We ran PBE+D3(BJ) on SrO₁₀ (space group P4/mcc) and found that its mass per unit volume is 2.899 g/cm^3, its nearest-neighbor distance averaged over all atoms is 1.392 angstrom, its lattice parameter a is 5.683 angstrom, its lattice parameter c is 8.781 angstrom and its average distance from Sr to its 8 nearest neighbors is 2.611 angstrom.
We ran DFT-r2SCAN on Ir₂PdNi₃Si₃ (space group Amm2) and found that its mass per unit volume is 11.28 g/cm^3, its nearest-neighbor distance averaged over all atoms is 2.309 angstrom, its lattice parameter a is 3.628 angstrom, its unit cell dimension b is 10.59 angstrom, its lattice parameter c is 5.758 angstrom and its average distance from Pd to its 11 nearest neighbors is 2.660 angstrom.
We ran DFT-r2SCAN on Si₆SnGe₅ (space group P31m) and found that its mass per unit volume is 4.051 g/cm^3, its nearest-neighbor distance averaged over all atoms is 2.400 angstrom, its lattice parameter a is 6.860 angstrom, its lattice parameter c is 6.541 angstrom, its average distance from Ge to its 4 nearest neighbors is 2.431 angstrom and its average distance from Sn to its 4 nearest neighbors is 2.583 angstrom.
When Nb3Co4Al5 (space group Pm) is calculated with DFT-PBEsol, the mass per unit volume is 6.561 g/cm^3, the nearest-neighbor distance averaged over all atoms is 2.585 angstrom, the lattice parameter a is 5.362 angstrom, the unit cell dimension b is 3.774 angstrom, the lattice parameter c is 8.552 angstrom and the conventional unit cell angle β is 108.3 deg.
We ran DFT-PBEsol on Be₃Te₂S (space group Cc) and found that its mass per unit volume is 4.539 g/cm^3, its nearest-neighbor distance averaged over all atoms is 2.212 angstrom, its lattice parameter a is 6.556 angstrom, its unit cell dimension b is 11.36 angstrom, its lattice parameter c is 6.542 angstrom and its conventional unit cell angle β is 109.3 deg.
We ran DFT-PBEsol on AgAu (space group P4/mmm) and found that its mass per unit volume is 15.12 g/cm^3, its nearest-neighbor distance averaged over all atoms is 2.850 angstrom, its average distance from Ag to its 12 nearest neighbors is 2.872 angstrom and its average distance from Au to its 12 nearest neighbors is 2.872 angstrom.
When ZrSnHf2Si2O12 (space group C2) is calculated with DFT (LDA), the mass per unit volume is 3.778 g/cm^3, the nearest-neighbor distance averaged over all atoms is 1.753 angstrom, the lattice parameter a is 11.22 angstrom, the unit cell dimension b is 12.64 angstrom, the lattice parameter c is 5.904 angstrom and the conventional unit cell angle β is 121.2 deg.
When GaBAsN (space group Cm) is calculated with DFT-PBEsol, the mass per unit volume is 5.631 g/cm^3, the nearest-neighbor distance averaged over all atoms is 1.806 angstrom, the lattice parameter a is 5.687 angstrom, the unit cell dimension b is 9.714 angstrom, the lattice parameter c is 5.428 angstrom and the conventional unit cell angle β is 91.11 deg.
We ran DFT-PBE on CsCrAsPTe₇ (space group P1) and found that its mass per unit volume is 4.353 g/cm^3, its nearest-neighbor distance averaged over all atoms is 2.715 angstrom, its lattice parameter a is 7.428 angstrom, its unit cell dimension b is 7.820 angstrom, its lattice parameter c is 7.858 angstrom and its average distance from P to its 4 nearest neighbors is 2.556 angstrom.
When ordered Ga₁.₅Al₀.₅O₃ (space group R3) is calculated with DFT-PBE, the mass per unit volume is 5.656 g/cm^3, the nearest-neighbor distance averaged over all atoms is 1.927 angstrom, the lattice parameter a is 5.001 angstrom, the lattice parameter c is 13.51 angstrom and the average distance from Ga to its 6 nearest neighbors is 2.030 angstrom.
We ran DFT-PBE on Ru₂RhAl₃ (space group P-3m1) and found that its mass per unit volume is 7.911 g/cm^3, its nearest-neighbor distance averaged over all atoms is 2.595 angstrom, its lattice parameter a is 4.244 angstrom, its lattice parameter c is 5.195 angstrom, its average distance from Ru to its 8 nearest neighbors is 2.597 angstrom and its average distance from Rh to its 8 nearest neighbors is 2.601 angstrom.
We ran DFT-PBE on ordered Si₀.₂₅Ge₀.₇₅C (space group Pm-3m) and found that its mass per unit volume is 6.112 g/cm^3, its nearest-neighbor distance averaged over all atoms is 2.153 angstrom, its lattice parameter a is 4.307 angstrom, its average distance from Ge to its 6 nearest neighbors is 2.153 angstrom and its average distance from Si to its 6 nearest neighbors is 2.153 angstrom.